DFT results

wurtzite GaN in P63mc, interstitial N, charge +1, spin 1, about Cs symmetry, nucleus: Ga with 4 N at 1.90 to 1.96 Å, 1.96 Å from the atom with the most spin, mean of 3 alike / HSE06 (remark: the isotropic part lacks core polarization) / isotropic hf interaction constant a of ⁶⁹Ga 46.5 MHz / anisotropic part (A∥ − a_iso)/2 of the ⁶⁹Ga hyperfine interaction 10.7 MHz
InGaZnO₄ in P2/m, no. 10, native O interstitial (Oᵢ), Ga and Zn ordered in rows, charge -1, spin 1/2, about Cs symmetry, nucleus: Ga with 5 O at 1.82 to 2.09 Å, 3.35 Å from the atom with the most spin / DD-PBE0 on HSE06 geometries (remark: this charge is never the stable one; the state is in doubt; the isotropic part lacks core polarization) / isotropic hf interaction constant a of ⁶⁹Ga -59.3 MHz / anisotropic part (A∥ − a_iso)/2 of the ⁶⁹Ga hyperfine interaction 2.69 MHz
beta-Ga₂O₃ in C2/m, no. 12, C-H pair (C(O)–Hᵢ), charge 0, spin 1/2, on the O site with 3 Ga at a mean 1.91 Å, about Cs symmetry, nucleus: Ga with 3 O at 1.84 to 1.88 Å and 1 C at 1.91 Å, 1.91 Å from the atom with the most spin / HSE06 (remark: this charge is never the stable one; the isotropic part lacks core polarization) / isotropic hf interaction constant a of ⁶⁹Ga -147 MHz / anisotropic part (A∥ − a_iso)/2 of the ⁶⁹Ga hyperfine interaction 3.31 MHz